Compound & Theory & Remark & Sc-Br distance in the transition state (breaking bond) [Å] & Al-Br distance in the transition state (forming bond) [Å] & Magnitude of the transition state's imaginary frequency (rigid slab) [cm-1] & Net Bader charge on the adsorbate in the transition state [e] & Zero-point correction to the forward barrier [eV] \\
\hline
reaction Al(CH$_3$)$_2$* + ScBr$_3$* → Al(CH$_3$)$_2$Br* + ScBr$_2$* on the Al/Sc-terminated Al$_3$Sc(111) surface & rev-vdW-DF2 & the saddle is only one stage's, and another may be higher; a lower path, on which other bonds change too, may exist; DFT didn't follow the whole path & 4.05 & 2.39 & 38 & -0.42 & -0.02 \\